Simulation summary

loss of one H atom from adsorbed NH3 to the Mo(110) surface, leaving NH2* and H*, at a CO precoverage of 12.5 per nm², supercell area of 1.12 nm² by optB88-vdW//rev-vdW-DF2 (remark: the same calculation in rev-vdW-DF2 missed its lab check on clean surfaces' barriers; the products may have a lower form, or attract) → reverse reaction barrier with respect to separately adsorbed products 0.91 eV